rev-vdW-DF2 predicts that adsorbed AlH(CH3)I on Al-terminated Al3Ta(110) has a d(Al–H) in the adsorbate of 1.81 Å and a d(Al–I) in the adsorbate of 2.78 Å.

rev-vdW-DF2 predicts that AlH(CH2CHCH2) adsorbed on Al/Ir-terminated IrAl(110) has a d(Al–H) in the adsorbate of 2.01 Å.